the reaction CH2CCH2* + O* → CH2CCH* + OH* on the Mo(321) surface was studied in rev-vdW-DF2 (remark: this method missed its lab check), where its barrier height from the separately adsorbed reactants equals 1.13 eV.